We ran PBEsol ΔSCF on r2SCAN+rVV10 geometries on a surface O atom (bonded to H and Si, and to B of the adsorbate; 3.3 Å below the adsorbate-free surface's top heavy atom) beside intact adsorbed BCl3 on α-cristobalite SiO2(101) with OSiMe3 and OH coverages of 2.4 and 2.4 nm⁻² (surface concentration Γ = 0.61 nm⁻²) (remark: its lab check passed, but had no case like this; one of several forms of this termination; at best metastable, as a reacted form is lower) and found that its core-level O 1s binding energy (from the vacuum level of the adsorbate-free surface, calibrated to one measured line) is 539.62 eV and its core-level O 1s binding-energy shift (relative to the substrate's own line) is 2.40 eV.

When an O atom (bonded to Mo) of intact adsorbed MoO2Cl2 on bare non-crystalline InGaZnO4 (surface concentration Γ = 0.86 nm⁻²) is calculated with r2SCAN ΔSCF on r2SCAN+rVV10 geometries (remark: its lab check passed, but had no case like this; one small patch, and a learned potential made the glass; partly dissociated, with a bond stretched by over 18%; at best metastable, as a reacted form is lower; less sure, as electrons probably drifted into a level that the hole pulls down), the core-level O 1s binding energy (from the vacuum level of the adsorbate-free surface, calibrated to one measured line) is 537.27 eV, the core-level O 1s binding-energy shift (relative to the substrate's own line) is 1.23 eV and the final-state (screening) part of the O 1s shift (relative to the substrate's own line) is -0.28 eV.

When a surface O atom (bonded to 3 Al, and to Al of the adsorbate; 1.6 Å below the adsorbate-free surface's top heavy atom) beside reacted AlMe3 (split into C2H6Al (on O) and CH3 (on Al)) on amorphous Al2O3 with 7.2 OH per nm² (coverage 0.90 per nm²) is calculated with PBEsol ΔSCF on r2SCAN+rVV10 geometries (remark: its lab check passed, but had no case like this; one small patch, and a learned potential made the glass; the surface is metastable, as it has a lower form; other products may be lower), the core-level O 1s binding energy (from the vacuum level of the adsorbate-free surface, calibrated to one measured line) is 536.24 eV and the core-level O 1s binding-energy shift (relative to the substrate's own line) is 0.20 eV.

We ran r2SCAN ΔSCF on r2SCAN+rVV10 geometries on a surface O atom (bonded to 3 Hf, and to Hf of the adsorbate; 1.2 Å below the adsorbate-free surface's top heavy atom) beside the adsorbed product of the step O-Hf(NEtMe)3* + O3 → O-Hf(NEtMe)2(NMeCHMe-OOOH)* (earlier: Hf(NEtMe)4 binds at O-H and loses NEtMe as HNEtMe) on hydroxylated m-HfO2(-111) with terminal and bridging OH coverages of 2.3 and 2.3 nm⁻² (surface concentration Γ = 0.76 nm⁻²) (remark: its lab check passed, but had no case like this; the product may have lower forms) and found that its core-level O 1s binding energy (from the vacuum level of the adsorbate-free surface, calibrated to one measured line) is 535.21 eV, its core-level O 1s binding-energy shift (relative to the substrate's own line) is 0.01 eV, its initial-state part of the O 1s shift (relative to the substrate's own line) is 0.03 eV and its final-state (screening) part of the O 1s shift (relative to the substrate's own line) is -0.02 eV.

When an added O atom (bonded to 1 Ti at 1.76 Å and 1 Zr at 2.00 Å with an angle of 135°; 1.8 Å into the monoclinic ZrO2(010) from the electrode's outer plane) at interstitial O (1.8 Å into the monoclinic ZrO2(010) from the electrode's outer plane) in a stack of m-ZrO2(010) with TiN(001) top and bottom electrodes and 5.5 additional O atoms per nm² is calculated with r2SCAN ΔSCF (remark: atoms' shifts narrowly missed their lab check; one small model of the interface; includes a wider rearrangement of the stack; the oxide's binding energies are probably too high), the core-level O 1s binding energy (from the Fermi level, calibrated to one measured line) is 529.35 eV.

We ran PBEsol ΔSCF on r2SCAN+rVV10 geometries on an O atom (bonded to 3 Ru of the surface) of the adsorbed product of the step OMe* → O* + CH3* (earlier: OMe is adsorbed alone) on bare Ru(0001) (coverage 0.99 per nm²) (remark: the product may have lower forms) and found that its core-level O 1s binding energy (from the Fermi level, calibrated to one measured line) is 530.66 eV.

We ran RPBE ΔSCF on r2SCAN+rVV10 geometries on an O atom (bonded to C) of intact adsorbed CO on clean Ir(111) surface (surface concentration Γ = 0.98 nm⁻²) and found that its core-level O 1s binding energy (from the Fermi level, calibrated to one measured line) is 532.05 eV.

We ran RPBE ΔSCF on r2SCAN+rVV10 geometries on an O atom (bonded to H and S; donating an H bond to O) of intact adsorbed MeSO3H on Mo(110), with half a layer of O in threefold hollows (2×1) (coverage 0.89 per nm²) (remark: its lab check passed, but had no case like this; at best metastable, as a reacted form is lower) and found that its core-level O 1s binding energy (from the Fermi level, calibrated to one measured line) is 533.16 eV.

We ran HSE06 ΔSCF on r2SCAN+rVV10 geometries on a surface O atom (bonded to 2 Zr, and to Zr of the adsorbate; 0.4 Å below the adsorbate-free surface's top heavy atom) beside the adsorbed product of the step (O)2Zr(NMe2)2* + H2O → (O)2Zr(NMe2)(OH)* + HNMe2 (earlier: Zr(NMe2)4 binds at O-H and loses NMe2 as HNMe2, then the grafted group loses NMe2 as HNMe2 to another O-H) on monoclinic ZrO2(-111) hydroxylated to 4.5 bridged OH groups/nm² (surface concentration Γ = 0.75 nm⁻²) (remark: its lab check passed, but had no case like this; the product may have lower forms) and found that its core-level O 1s binding energy (from the vacuum level of the adsorbate-free surface, calibrated to one measured line) is 534.23 eV and its core-level O 1s binding-energy shift (relative to the substrate's own line) is -0.40 eV.